DFT results

1. Ce2BeAs2Te [No. 187], at a pressure of 6 GPa: DFT-PBEsol theoretical band gap Eg 0.00 eV